DFT results

## ThNF (R3̄m), holes
HSE06 + spin-orbit coupling results
Seebeck coefficient S at T = 600 K and doping concentration 1e+18 cm⁻³: 696 uV/K
Seebeck coefficient S at T = 600 K and doping concentration 1e+19 cm⁻³: 498 uV/K
Seebeck coefficient S at T = 600 K and doping concentration 1e+20 cm⁻³: 300 uV/K
Seebeck coefficient S at T = 600 K and doping concentration 1e+21 cm⁻³: 107 uV/K

## ScTiCu₄In₂ (P4/mmm)
r²SCAN results
relative increase in electrical resistivity with temperature at 300 K: 0.36 % per K
volume resistivity at 77 K: 2.6 μΩ-cm
resistivity of a 8 nm nanowire along the most favorable of the three axes at 300 K: 26 μΩ-cm
electronic mean free path λ at T = 300 K weighted by contribution to the current: 12 nm
Drude momentum relaxation time at 300 K: 20 fs
κel at 300 K from the Wiedemann–Franz relation: 49 W/m-K

## ReCl3 (R-3m)
r2SCAN+rVV10 results
F_vib(50 K): 38 meV atom⁻¹
F_vib(100 K): 34 meV atom⁻¹
F_vib(200 K): 17 meV atom⁻¹
F_vib(298 K): -9 meV atom⁻¹
F_vib(600 K): -134 meV atom⁻¹
F_vib(1000 K): -357 meV atom⁻¹

## CrB-type TaB, holes
r2SCAN + spin-orbit coupling results
remark: The undoped crystal's own electrons and holes change the coefficient by 10 μV/K or more up to 10²¹ per cm³ at 300 K, up to 10²¹ at 600 K and up to 10²¹ at 900 K, and the second set's often at heavier doping and lower temperature too. Those values, of which some even have their sign reversed, hang on the overlap, and on giving electrons and holes the same relaxation time. r2SCAN can close a real gap. HSE06 gives these bands no gap
Seebeck coefficient S at T = 900 K and doping concentration 1e+18 cm⁻³: -34 uV/K
Seebeck coefficient S at T = 900 K and doping concentration 1e+19 cm⁻³: -34 uV/K
Seebeck coefficient S at T = 900 K and doping concentration 1e+20 cm⁻³: -34 uV/K
Seebeck coefficient S at T = 900 K and doping concentration 1e+21 cm⁻³: -34 uV/K

## K₂NiF₄ (I4/mmm)
r2SCAN+U results
frequency of the highest phonon mode: 525 cm^-1
highest zone-center longitudinal optical phonon frequency: 510 cm^-1
average phonon frequency: 218 cm^-1
Debye characteristic temperature from the first moment of the phonon spectrum: 419 K
largest gap in the vibrational density of states (VDOS): 0 cm^-1
zero-point vibrational energy: 40.6 meV atom⁻¹

## Cu₂MgO₄ (I4₁/a)
r2SCAN + spin-orbit coupling results
remark: The undoped crystal's own electrons and holes change the coefficient by 10 μV/K or more up to 10¹⁸ per cm³ at 600 K and up to 10¹⁹ at 900 K, and the second set's often at heavier doping and lower temperature too. Those values, of which some even have their sign reversed, hang on the gap, and on giving electrons and holes the same relaxation time. r2SCAN usually makes a gap too narrow; The holes are so heavy that they may hop rather than move in bands, which the calculation assumes
intrinsic σ/τ along the a axis at 600 K: 0.0022 ×10¹⁸ per Ω m s
intrinsic σ/τ along the a axis at 900 K: 0.069 ×10¹⁸ per Ω m s
intrinsic σ/τ along c at 600 K: 0.0012 ×10¹⁸ per Ω m s
intrinsic σ/τ along c at 900 K: 0.041 ×10¹⁸ per Ω m s

## BaSiO3 (R-3m)
r²SCAN results
Fröhlich coupling constant α for electrons: 2.17
e⁻ polaron binding energy: 157 meV
polaron mass for electrons: 0.66 m₀
hole–LO-phonon Fröhlich coupling αh: 4.73
E_bind of the hole polaron: 356 meV
polaron-renormalized hole effective mass: 7.2 m₀

## Hg3VS2F6 (C2/m)
r2SCAN+U+rVV10 results
F_vib(50 K): 43 meV atom⁻¹
F_vib(100 K): 38 meV atom⁻¹
F_vib(200 K): 19 meV atom⁻¹
F_vib(298 K): -9 meV atom⁻¹
F_vib(600 K): -136 meV atom⁻¹
F_vib(1000 K): -362 meV atom⁻¹

## YMgZn (P6̄2m)
r²SCAN results
vF,rms: 0.38 ×10⁶ m/s
logarithmic average phonon frequency ω_log: 13 meV
Allen–Dynes root-mean-square phonon frequency ω2: 16 meV
EPC constant λ × second moment of the phonon energy ⟨ω²⟩: 110 meV²
phonon energy at which the cumulative electron-phonon coupling λ(ω) reaches half its total: 13 meV
energy of the highest-frequency phonon mode: 34 meV

## YScSe₃ (R3), 300 K
r2SCAN+rVV10 results
lattice thermal conductivity (κl) along [100]: 3.5 W/m-K
LTC along the b-axis: 3.5 W/m-K
lattice thermal conductivity along the c axis: 2.8 W/m-K

## La₅Y₃O₁₂ (I2₁2₁2₁)
r²SCAN results
theoretical energy band gap: 3.62 eV

## YPd₃S₄ (Pm3̄n)
r²SCAN results
remark: without LO-TO splitting
highest-frequency Γ mode without LO–TO splitting: 371 cm^-1